First-principles data

At the DFT (r2SCAN) level, monoclinic ReNaBr6 (C2/m, No. 12) shows an avg. spin mag. moment per Re (own + induced) of 1.99 μB.